Compound  System  Method  Remark  ¹⁷O isotropic hyperfine coupling constant [MHz]  Oxygen-17 principal hyperfine parameter A of smallest magnitude [MHz]  Oxygen-17 principal hyperfine parameter A of intermediate magnitude [MHz]  Principal ¹⁷O hyperfine coupling constant of largest magnitude [MHz]
a-In-Ga-O (cation ratio In:Ga = 3:1)  O atom (neighbours In at 2.03 Å (which has 4 O), In at 2.07 Å (5 O), In at 2.20 Å (6 O); 2.48 Å from the defect) at an O vacancy (charge +1; the missing O was bonded to 2 In and 1 Ga; nearest metals Ga at 1.8 Å, In at 2.1 Å, In at 2.7 Å, In at 2.9 Å and In at 3.7 Å)  r2SCAN meta-GGA  not checked against measurements; a learned potential made the glass; this form is never the stable one in HSE06  -27.3  -18.3  -18.6  -45.0